stannite Cu2CdSnTe4, germanium substitutional on tellurium (GeTe), 1 out of 16; DFT-HSE06; calculated energy gap between occupied and unoccupied states 0.000 eV
In5AlAs6 (Pm), Sn substituting for In (site 5 of 5), 1 in 10; SCAN+rVV10; calculated energy gap between occupied and unoccupied states 0.000 eV